{"formula": "CrPt5", "case": "(010) film, about 12 Å thick, with Au for the outermost Pt", "xc": "mBEEF", "magnetization M [Bohr magnetons per atom]": 0.56}
{"formula": "H2InPO5", "sg": "P-1", "xc": "HISS", "computed band gap E_g [eV]": 6.68}
{"formula": "NbPdSi(010)", "sg": "Pnma, #62", "case": "3.7 Å film", "xc": "rMS-RPBEl", "remark": "doubtful: it includes the strain energy of another functional's geometry", "surface energy [J m-2]": 2.16}
{"formula": "CaZnPtGe₂", "sg": "I4̄m2, #119", "xc": "r2SCAN+SOC", "density of states N(E) averaged over approximately E_F ± 0.4 eV [states/eV per atom]": 0.319}